Pb3HgTe4 (No. 6)
functional: r²SCAN+rVV10
mean atomic volume: 39.4 Å³ per atom

Ra2SrS3 (No. 71)
functional: r²SCAN+rVV10
mean atomic volume: 32.9 Å³ per atom